DFT results

HSE06 gives ordered MnAl1.5Ga1.5 (C222, No. 21) (remark: doubtful: it includes the strain energy of another functional's geometry) a formation energy per atom of 0.0 eV atom⁻¹. PBEsol gives TaCoNiGa (P4/nmm, No. 129) a theoretical density of 11.97 g/cc and an average nearest-neighbor distance of 2.543 Å. r2SCAN+rVV10 gives PtGe6Se3Te4 (R3m, No. 160) a density of electronic states g(E) within roughly 0.4 eV on either side of the Fermi level of 0.234 states/eV per atom. r2SCAN gives SrSn3Ti4O12 (Amm2, No. 38) (16 GPa) a lattice parameter a of 7.626 Å, a lattice parameter b of 7.591 Å, a unit-cell parameter c of 7.845 Å, a theoretical density of 6.049 g/cc, an average nearest-neighbor distance of 1.955 Å and a shortest center-to-vertex distance in the Sn coordination polyhedron of 2.252 Å. optB88-vdW+U gives C14H24CoN2O15As4 (C2/c, No. 15) (lattice parameters set to C14H24CoN2O15P4 values) a net magnetization of 0.1 μB per atom. SOGGA11 predicts that ordered Hg0.75Zn0.25S (Amm2, No. 38) has a formation energy per atom of -0.3 eV atom⁻¹. PBEsol gives Sr2CaHf3O9 (Pm, No. 6) a calculated bandgap of 4.2 eV. PET-OMat-S (machine-learned potential) predicts that HfNb3N2 (P4mm, No. 99) has a formation energy per atom of -0.9 eV atom⁻¹.